Simulation summary

TASK gives an interfacial O-vacancy–NH complex at the orthorhombic HfO2(100)/amorphous SiO2 interface (0.7 Å into the orthorhombic HfO2 from interface 1) (remark: one site in one model; shallow levels aren't counted; the passivant doesn't stay bonded at the defect; includes a wider rearrangement of the stack; a more oxidized form may be more stable; its depth differs with its charge) a stable charge state with the Fermi level at the VBM of orthorhombic HfO2 of 6 e and a lowest-energy charge state with the Fermi level at the conduction-band minimum of orthorhombic HfO2 of 0.00 e.